## InGaZnO4 (amorphous, low density, 5.24 g/cm³), O atom (bonded to 2 Ga and 2 Zn at 1.88 to 2.08 Å), non-defective cell, melt-quench realization 8
LAK on r2SCAN geometries results
remark: such values missed their lab check; a learned potential made the glass
¹⁷O QCC (C_Q): -2.68 MHz